Computed values

Task: estimate the r2SCAN fit to orders result for monoclinic La2AgRuO6 (space group P2_1/c, monoclinic) (transition: Néel).
Answer: Curie-Weiss temperature by the fit to orders -44 K

Q: What does HSE give for monoclinic Cu2SnS3 (space group Cc, monoclinic)?
A: The calculated least direct gap is 0.58 eV.

Q: What does r2SCAN+U give for orthorhombic CaLaCrO4 (space group Cmc2_1, orthorhombic)?
A: The density is 5.48 g/cm³ and the energy above competing phases is 45 meV/atom.

Q: What does r²SCAN give for monoclinic Y2Fe9S8 (space group C2/m, monoclinic)?
A: The formation energy is -0.71 eV per atom.

Task: estimate the r²SCAN result for monoclinic TlThF5 (space group C2/m, monoclinic).
Answer: formation energy -3.73 eV per atom

Task: estimate the DD-r2SCANH result for demartinite (K2SiF6) (space group P6_3mc, hexagonal).
Answer: excess of the least direct gap over the band gap by DD-r2SCANH 0.00 eV

Task: estimate the r²SCAN result for tetragonal Ba3CdIn2O5S2 (space group I-4m2, tetragonal).
Answer: magnetic moment 0.00 μB per atom

Q: What does GGA-PBEsol give for orthorhombic ZrSi (space group Pnma, orthorhombic)?
A: The magnetic moment is 0.00 μB per atom.

Q: What does HSE give for trigonal Ba2TiSnS6 (space group P-3m1, trigonal)?
A: The calculated band gap is 1.51 eV.

Task: estimate the r²SCAN result for hexagonal Sc3FeAl3Si2 (space group P-62m, hexagonal).
Answer: largest atomic moment 1.67 μB, magnetisation 0.00 T, size of the spin polarisation at Fermi level 0.0 % and lead of parallel spins over the best other order -72 meV per magnetic atom

Q: What does r2SCAN+rVV10 give for Pb3Cd4Te2I10 (space group P-3m1)?
A: The volume is 36.6 Å³ per atom.

Task: estimate the a test of r2SCAN+U+rVV10's magnetic order (no splitting calculated) result for tetragonal Mn4NBr5 (space group I-4, tetragonal).
Answer: mean altermagnetic splitting in HSE06 0.000 eV